First-principles data

According to DFT (PBE), GaAl<sub>2</sub>InO<sub>6</sub> [Pm] (remark: doubtful: it includes the strain energy of another functional's geometry) has a formation energy referenced to the Pm phases of GaAl<sub>3</sub>O<sub>6</sub> and GaIn<sub>3</sub>O<sub>6</sub> of -28.10 meV/atom. According to HSE06@PBE, a (010)-oriented surface of orthorhombic zinc monoantimonide [Pbca] (11.7 Å slab) has a CBM depth below vacuum of 3.92 eV. According to SevenNet-0 (machine-learned potential), InAl<sub>2</sub>AsSb<sub>2</sub> [P3m1] has a volume per atom of 29.8 Å^3/atom. At the WC level, Zr<sub>4</sub>H<sub>7</sub>O [P-43m] (remark: doubtful: it includes the strain energy of another functional's geometry) shows a formation energy referenced to the Fm-3m phases of ZrH<sub>2</sub> and ZrO<sub>2</sub> of 27.62 meV/atom.